optB88-vdW run on intermetallic TiIrPt (space group P63/mmc) finished: mean density of states in a window of roughly ±0.2 eV centred on E_F = 0.648 states/eV per atom
DFT-PBEsol run on intermetallic Sc4Pd2AgIn (space group R-3m) finished: B_0 = 102 GPa
DFT-r2SCAN run on magnesium chromium gallium sulfide (MgCrGaS4) (space group Imma) finished: lattice parameter a = 7.220 Å, lattice constant b = 7.232 Å, lattice constant c = 10.28 Å
DFT-r2SCAN run on calcium gallium arsenide (CaGa2As2) (space group P63/mmc), bismuth replacing arsenic (Bi_{As}), 3.57% Bi substitution finished: lattice parameter a = 3.990 Å, lattice constant c = 16.77 Å, ⟨d_NN⟩ (dopant site, 3-fold coordination) = 2.710 Å, lattice volume change on a per-atom basis = 0.949 %
r2SCAN+SOC run on intermetallic ZrCu4Al8 (space group Immm), neutral aluminum vacancy (V_{Al}) (site 3 of 4), supercell of 26 atoms finished: mean density of states in a window of roughly ±0.4 eV centred on E_F = 0.267 states/eV per atom
DFT-r2SCAN run on yttrium manganese germanide (YMn2Ge2) (space group I4/mmm) (remark: doubtful) finished: formation enthalpy = -0.59 eV atom⁻¹
PBEsol+DMFT run on Sr3RuSb2O6 (space group P-3m1) finished: computed energy band gap = 0.00 eV
r2SCAN+D3(BJ) run on Al2Te5 (space group C2/m), Ge substituting for Al, 1 in 10 finished: lattice parameter a = 13.71 Å, lattice constant b = 4.176 Å, lattice constant c = 9.923 Å, ⟨d_NN⟩ (dopant site, 4-fold coordination) = 2.760 Å, lattice volume change on a per-atom basis = 0.078 %
DFT-r2SCAN run on intermetallic Mg2ZrIr3 (space group Cmmm), (010) facet, d_slab = 13.4 Å finished: electron work function = 4.48 eV
DFT-PBEsol run on Cs4Na4Tl4Bi3Sb (space group R3m) finished: formation enthalpy = -0.28 eV atom⁻¹
DFT-r2SCAN run on scandium bismuth oxide (ScBiO3) (space group P-1), neutral oxygen vacancy (V_{O}) (next to 1 Bi and 1 Sc), supercell of 30 atoms finished: average outward relaxation of the first-neighbor shell around the defect = 0.037 Å, maximum host-atom displacement Δr_max = 0.545 Å
DFT-PBEsol run on intermetallic SrHfIr2Al (space group I-4m2), (100) facet, d_slab = 8.5 Å finished: specific surface energy = 1.50 J/m2
DFT-PBEsol run on Fe2CoPtNi8 (space group P2/m), Mo substituting for Fe, 1 in 4 finished: mean density of states in a window of roughly ±0.4 eV centred on E_F = 1.149 states/eV per atom, spin polarization around the Fermi energy = -34.59 %, M_tot per cell = 18.26 μB, highest spin magnetic moment among all atomic sites = 2.832 μB
DFT-HSE06 run on In2Ga2S3Se3 (space group C2), (100) facet, d_slab = 9.5 Å finished: valence band maximum below the vacuum level = 6.29 eV
DFT-PBEsol run on potassium lithium tin telluride (K2Li2SnTe4) (space group Fmm2), (110) facet, d_slab = 8.6 Å finished: CBM depth below vacuum = 4.11 eV
DFT-r2SCAN run on intermetallic MgZr3Rh4 (space group R-3m), (11-20) facet, d_slab = 9.1 Å finished: specific surface energy = 1.54 J/m2
DFT-r2SCAN run on sodium lithium scandium chloride (Na2LiScCl6) (space group R3), strontium replacing sodium (Sr_{Na}) (site 2 of 2), sublattice concentration 1/6 finished: M_tot per cell = 1 μB, highest spin magnetic moment among all atomic sites = 0.375 μB
DFT-HSE06 run on calcium tungsten oxide (CaWO4) (space group I41/a), rhodium replacing tungsten (Rh_{W}), 12.5% Rh substitution (remark: doubtful) finished: computed largest energy gap near the Fermi level = 1.767 eV, computed HOMO-LUMO gap = 1.767 eV, M_tot per cell = 1 μB, highest spin magnetic moment among all atomic sites = 0.398 μB
PET-MAD-S 1.6 (machine-learned potential) run on SnAs4S7 (space group Cm) (remark: doubtful: it relaxed to a cell whose proportions differ from the given one's by over 8%) finished: maximum zone-centre phonon frequency ω_max of the modelled cell = 447.0 cm⁻¹
DFT-HSE06 run on MgSn5 (space group P-62m), neutral Sn vacancy (next to 2 Mg and 10 Sn), 36-atom cell, Mg-rich (remark: doubtful: it includes the strain energy of another functional's geometry) finished: defect formation enthalpy ΔH_f = 0.44 eV
DFT-r2SCAN run on Ni12Sn3Sb (space group P4/mmm), Mn substituting for Ni (site 2 of 5), 8.33% Mn finished: mean density of states in a window of roughly ±0.4 eV centred on E_F = 0.660 states/eV per atom, spin polarization around the Fermi energy = 0.58 %, M_tot per cell = 3.042 μB, highest spin magnetic moment among all atomic sites = 3.459 μB
HISS run on yttrium boride (YB6) (space group Pm-3m), gallium replacing boron (Ga_{B}), sublattice concentration 1/24 finished: mean density of states in a window of roughly ±0.4 eV centred on E_F = 0.108 states/eV per atom
DFT-r2SCAN run on TiNb5Mo6 (space group Immm) finished: mean density of states in a window of roughly ±0.4 eV centred on E_F = 0.861 states/eV per atom
DFT-PBEsol run on intermetallic MgTi2Mo (space group P4/mmm) (remark: without LO-TO splitting) finished: highest-frequency Γ mode without LO–TO splitting = 292 cm⁻¹